Calculated properties

Q: What does HSE06 give for spinel CaFe₂O₄?
A: The maximum magnitude of the atomic-sphere moment μ(Fe) is 4.07 Bohr magnetons.
In experiments on CaFe2O4 (Pnma), the ordered moment is 4 μB (for Fe, 4.2 K).